[PBEsol] Sb₃InGa₂Se₆Te₃, ultrathin sheet (remark: doubtful: the cell and its end members may not have kept one structure): E_mix (reference: SbGaSe₂Te and SbInSe₂Te sheets of the same type) = -1.296 meV per atom